Computed values

1. S substituting for Al at the Σ3 (111)[1-10] symmetric tilt grain boundary in CsCl-type RuAl, 6.49 solute atoms per nm²: r²SCAN + Landauer transport (remark: this method missed its lab check on pure metals' clean boundaries; may not be converged) solute-induced increase in specific grain boundary resistance 0.36 fΩ m², areal resistance 1.86 fΩ m², mean reflection coefficient for electrons 72.1 %, Landauer G/A 0.3872 ×10¹⁵ S/m²
2. Ag at the Σ13 (320)[001] symmetric tilt grain boundary in fcc Cu, substituting for Cu, 4.34 solute atoms per nm²: LAK + Landauer transport (remark: the same calculation in r2SCAN missed its lab check on pure metals' clean boundaries; may not be converged) solute-induced increase in specific grain boundary resistance 0.062 fΩ m², areal resistance 0.182 fΩ m², mean reflection coefficient for electrons 17.5 %, Landauer G/A 0.9589 ×10¹⁵ S/m²
3. B impurity at the fcc Ir Σ9 (221)[1-10] symmetric tilt GB, interstitial, 4.51 solute atoms per nm²: LAK + Landauer transport (remark: the same calculation in r2SCAN missed its lab check on pure metals' clean boundaries; may not be converged) solute-induced increase in specific grain boundary resistance 0.030 fΩ m², areal resistance 0.704 fΩ m², mean reflection coefficient for electrons 57.5 %, Landauer G/A 0.8171 ×10¹⁵ S/m²
4. S-substituted Σ5 (210)[001] STGB (Ni site) of CsCl-type NiAl, 1.36 solute atoms per nm²: r²SCAN + Landauer transport (remark: this method missed its lab check on pure metals' clean boundaries; may not be converged) solute-induced increase in specific grain boundary resistance 0.24 fΩ m², areal resistance 1.06 fΩ m², mean reflection coefficient for electrons 51.8 %, Landauer G/A 0.4902 ×10¹⁵ S/m²
5. F-doped Σ7 (321)[-111] symmetric tilt grain boundary of bcc Mo, interstitial, 5.38 solute atoms per nm²: PBEsol + Landauer transport (remark: the same calculation in r2SCAN missed its lab check on pure metals' clean boundaries; may not be converged) solute-induced increase in specific grain boundary resistance 0.306 fΩ m², areal resistance 1.04 fΩ m², mean reflection coefficient for electrons 56.3 %, Landauer G/A 0.5383 ×10¹⁵ S/m²
6. Co-decorated (11-21)[1-100] symmetric tilt grain boundary in hcp Ru, substituting for Ru, 1.19 solute atoms per nm²: PBEsol + Landauer transport (remark: the same calculation in r2SCAN missed its lab check on pure metals' clean boundaries; what a magnetic solute adds depends strongly on the functional; the functionals differ on the solute's moment; may not be converged) solute-induced increase in specific grain boundary resistance 0.024 fΩ m², areal resistance 0.422 fΩ m², mean reflection coefficient for electrons 39.7 %, Landauer G/A 0.9411 ×10¹⁵ S/m²
7. fluorite CoSi2 Σ17 (1 -5 5)/(-7 -1 1) asymmetric 61.9° grain boundary doped with interstitial oxygen, site ranked 11 of 77 from the most stable by a learned potential, 0.99 solute atoms per nm²: r²SCAN + Landauer transport (remark: this method missed its lab check on pure metals' clean boundaries; may depend on the cell's size; may not be converged) solute-induced increase in specific grain boundary resistance -0.020 fΩ m², areal resistance 2.95 fΩ m², mean electron reflection probability for incidence from the (1 -5 5) grain 70.3 %, mean electron reflection probability for incidence from the (-7 -1 1) grain 69.9 %, Landauer G/A 0.2380 ×10¹⁵ S/m²
8. fcc Rh Σ7(321)[-111] symmetric tilt GB with F solute, substituting for Rh, 3.7 solute atoms per nm²: PBEsol + Landauer transport (remark: the same calculation in r2SCAN missed its lab check on pure metals' clean boundaries; the solute changed the boundary's structure; may not be converged) solute-induced increase in specific grain boundary resistance 0.095 fΩ m², areal resistance 0.602 fΩ m², mean reflection coefficient for electrons 58.0 %, Landauer G/A 0.9637 ×10¹⁵ S/m²
9. Ir substituting for Al at the asymmetric 52.2° grain boundary (3 -4 0)/(2 -11 10) (Σ75) in CsCl-type IrAl, lowest arrangement found, 2.98 antisite atoms per nm²: PBEsol+SOC + Landauer transport (remark: the same calculation in r2SCAN missed its lab check on pure metals' clean boundaries; includes any change in the boundary's own structure; may not be converged) solute-induced increase in specific grain boundary resistance -0.87 fΩ m²
10. (110)-twinned MnP-type NiSi with Si replaced by W at the twin boundary, 1.47 solute atoms per nm²: r²SCAN + Landauer transport (remark: this method missed its lab check on pure metals' clean boundaries; may not be converged) solute-induced increase in specific grain boundary resistance 0.39 fΩ m², areal resistance 1.56 fΩ m², mean reflection coefficient for electrons 48.6 %, Landauer G/A 0.3109 ×10¹⁵ S/m²